| Compound | Theory | Remark | Singlet TS electronic energy with respect to the isolated reactants [kJ/mol] |
|---|---|---|---|
| the gas-phase silylation MoOF4 + Si2H6 → MoO(SiH3)F3 + SiH3F | PBE0-D3(BJ) on a saddle from the learned potential OrbMol-v2 | not checked against measurements; DFT didn't confirm this saddle | 119.7 |